1. O3-cobalt dioxide, sheet, layer count 4: LDA density of states within about 0.2 eV of the Fermi level 0.876 states/eV per atom, spin polarisation near the Fermi level -46.86 %, largest spin moment on one atom 0.634 μB
2. As5ITe7 in P1: LDA calculated widest gap near the Fermi level 0.248 eV, calculated gap between filled and empty levels 0.248 eV
3. BaMo3Te3 in P6_3/m: PBEsol volume 25.1 Å³/atom
4. Al2Ge4Sr3(110) slab in C2/m, 15.8 Å thick layer: r2SCAN mean distance to the nearest neighbour 2.740 Å, distance between the film's outermost nuclei 14.88 Å, shortest distance between two atoms 2.499 Å
5. FePt2Ti in P4/mmm, neutral antisite Fe on the Ti sublattice, 32-atom supercell, referenced to the pure elements: r2SCAN-L (remark: doubtful: it includes the strain energy of another functional's geometry) formation energy 1.63 eV
6. B1 strontium sulfide(110) slab, 6.3 Å thick layer: vdW-DF ionization potential 3.31 eV
7. V5CoPt4 in P4/mmm, (110) surface, 5.6 Å film: HSE06 density of states within about 0.2 eV of the Fermi level 0.762 states/eV per atom
8. Zr3GeSi in C2/m, neutral Zr vacancy (next to 4 Ge and 2 Si), 30-atom cell: r2SCAN density of states within about 0.4 eV of the Fermi level 0.677 states/eV per atom